Compound & Case & Functional & Remark & Frequency of the soft mode polarized along a [cm^-1] & Frequency of the soft mode polarized along b [cm^-1] & Soft phonon frequency for polarization along c [cm^-1] & Soft-mode fraction of the ionic dielectric constant along a & Δε$_{soft}$/ε$_{ion}$ along b & Soft-mode fraction of the ionic dielectric constant along c \\
\hline
rutile TiO$_{2}$ with 1 Ti replaced by Ca and 2 O by F in a supercell of 8 formula units & most stable of the configurations tested, unstressed P1 structure, axes as in ideal rutile with a ≤ b & PBEsol & the same calculation in r2SCAN+rVV10 missed its lab check; the cell is polar, so this may be a frozen ferroelectric's response; undoped rutile TiO2 comes out much too soft & 141 & 81 & 130 & 0.17 & 0.11 & 0.36 \\
perovskite cell of 4 SrTiO$_{3}$ units with 1 of its strontium atoms replaced by barium & (110) film at -2% biaxial strain, space group Pmm2, pseudocubic axes a ≤ b & PBEsol & the same calculation in r2SCAN+rVV10 missed its lab check; functionals disagree on how polar it is; for one orientation of the dopants; the cell is polar, so this may be a frozen ferroelectric's response; r2SCAN+rVV10 missed a lab check of how strain shifts anatase's soft mode; omits the quantum motion that keeps real SrTiO3 non-polar & 58 & 58 & 135 & 0.10 & 0.10 & 0.49 \\